| compound | symmetry | system | theory | remark | result |
|---|---|---|---|---|---|
| Hf2SSeTe2 | Cm, no. 8 | atomically thin sheet, 4 layers | rev-vdW-DF2 | - | density of states within about 0.2 eV of the Fermi level 0.129 states/eV per atom |
| LiInSe2 | Pna21 | (010) surface, 12.6 Å film | PET-OMAD-S (machine-learned potential) | - | surface energy 0.40 J/m2 |
| TiAl2 (0 1 0) | Cmmm, no. 65 | 6.1 Å film | revPBE | - | computed band gap 0.00 eV |
| Li2GeO3 | Cmc21 | (100) surface, 9.6 Å film | RPBE | doubtful: it includes the strain energy of another functional's geometry | surface energy 0.45 J/m2 |